DFT results

YbVO4 (I41/amd), (110) surface, 9.9 Å film
functional: GGA-PBEsol
work function φ: 7.21 eV

Ti3AuAl2 (P4/mmm, tetragonal)
functional: GGA-PBEsol
volume per atom: 15.9 A^3/atom

MgZnGa (P-6m2, hexagonal)
functional: GGA-PBEsol
θ_D from the mean sound velocity: 258.1 K

Co2ZnAl3(101) (P4/mmm, tetragonal), 10.9 Å film
functional: HSE
remark: doubtful
work function φ: 4.11 eV

NaCl-type CdS, Er-on-Cd substitution, 1 in 16
functional: GGA-PBEsol
remark: doubtful
net μ_spin per cell: 2.332 μ_B
maximum local spin moment: 2.479 μ_B

Mg2HfGa5(100) (I4/mmm, tetragonal), 4.0 Å film
functional: PET-OMAD-S (machine-learned potential)
surface energy σ: 0.99 J/m2

Cd4HgS4Se (P1, triclinic), Al-on-Cd substitution (site 1 of 4), 1 in 12
functional: r²SCAN
unit-cell parameter a: 4.192 Å
b lattice parameter: 5.910 Å
lattice parameter c: 11.11 Å
average distance from the dopant site to its 4 nearest neighbors: 2.326 Å
volume change per atom: -0.499 %

LiRuF6 (P312), neutral H interstitial, 24-atom cell, from the pure elements
functional: GGA-PBEsol
formation energy: -0.84 eV

PbO (P63mc, hexagonal), 2D sheet, 4 layers
functional: rVV10
conduction-band effective mass: 0.62 m_e

CdZnSnSe4 (I-4, tetragonal), Nb-on-Sn substitution, 1 in 5
functional: r²SCAN+D3(BJ)-ATM
net μ_spin per cell: 1 μ_B
maximum local spin moment: 0.639 μ_B

W3Mo2Ge2Si8 (C2/m, monoclinic)
functional: GGA-PBEsol
θ_D from the mean sound velocity: 625.0 K

zinc-blende AlAs (F-43m), Cu substituting for Al, 1 in 16
functional: HSE
remark: doubtful
net μ_spin per cell: 0.250 μ_B
maximum local spin moment: 0.035 μ_B

ThCd2 (P6/mmm), (10-11) surface, 15.9 Å film
functional: HSE
remark: doubtful
density of states within about 0.2 eV of the Fermi energy: 0.527 states/eV per atom

BaNi2Ge (P63/mmc), (10-10) surface, 3.6 Å film
functional: HSE
remark: doubtful: it includes the strain energy of another functional's geometry
surface energy σ: 1.24 J/m2

zinc-blende ZnS, Si-on-S substitution, 1 in 16
functional: r²SCAN
net μ_spin per cell: 2 μ_B
maximum local spin moment: 0.511 μ_B

Sc4Te4Se (C2/m, monoclinic), Br-on-Te substitution (5-fold site), 1 in 12
functional: r²SCAN
unit-cell parameter a: 13.56 Å
b lattice parameter: 4.050 Å
lattice parameter c: 9.988 Å
average distance from the dopant site to its 5 nearest neighbors: 3.024 Å
volume change per atom: -0.529 %

RhCo2Ni2Al5(101) (P4/mmm, tetragonal), 8.4 Å film
functional: r²SCAN
density of states within about 0.2 eV of the Fermi energy: 0.369 states/eV per atom
near-E_F spin polarization: 6.73 %
maximum local spin moment: 1.785 μ_B

ZnN2O6 (Pa-3, cubic), As-on-N substitution, 1 in 8
functional: r²SCAN
unit-cell parameter a: 7.585 Å
average distance from the dopant site to its 3 nearest neighbors: 1.641 Å
volume change per atom: 3.743 %

Hg3STe2(010) (Imm2, orthorhombic), 20.1 Å film
functional: HSE
electron affinity: 4.80 eV

Mn5Co2 (C2/c, monoclinic)
functional: MEAM (force field)
compression modulus: 156 GPa

Sc6Al2O (Fm-3m)
functional: BEEF-vdW
density of states within about 0.4 eV of the Fermi energy: 0.990 states/eV per atom

Fe2Co19Pd9 (P-62m), middle pair
functional: BEEF-vdW
remark: doubtful: it includes the strain energy of another functional's geometry
pair association energy (negative favors association): 0.017 eV

RbHS(010) (P21/m, monoclinic), 15.1 Å film
functional: PET-MAD-S 1.6+D3(BJ) (machine-learned potential)
surface energy σ: 0.33 J/m2

Au2AgCuIn (R3m, rhombohedral)
functional: optPBE-vdW
density of states within about 0.2 eV of the Fermi energy: 0.302 states/eV per atom

In2Ga4PAs5 (Cm, monoclinic), neutral As vacancy defect (site 2 of 5), 36-atom cell, from the pure elements
functional: HSE
remark: doubtful: it includes the strain energy of another functional's geometry
formation energy: 3.80 eV

Li2TiN2(11-20) (P-3m1, trigonal), 4.6 Å film
functional: r²SCAN
computed E_gap: 1.11 eV

CaY2Cu6(10-10) (P6/mmm, hexagonal), 18.8 Å film
functional: HSE
remark: doubtful: it includes the strain energy of another functional's geometry
surface energy σ: 1.20 J/m2

Ti3Ta3Ge4 (Amm2, orthorhombic)
functional: r²SCAN
density of states within about 0.4 eV of the Fermi energy: 0.360 states/eV per atom

Cu2PS4 (I-42m)
functional: HSE
density of states within about 0.4 eV of the Fermi energy: 0.499 states/eV per atom

Ba2Pd6SiP (R-3m, rhombohedral), neutral Pd vacancy defect, 30-atom cell
functional: r²SCAN
average outward breathing displacement of the defect's nearest neighbours: 0.091 Å
largest host-atom relaxation distance: 0.252 Å

Cs2WClBr5 (I4mm, tetragonal), Na-on-Cs substitution, 1 in 8
functional: r²SCAN
remark: doubtful: the result may have an error that comes from the set-up or the analysis
average distance from the dopant site to its 12 nearest neighbors: 3.727 Å

Sc4NbCo5(110) (P4/mmm, tetragonal), 8.7 Å film
functional: GGA-PBEsol
surface energy σ: 1.85 J/m2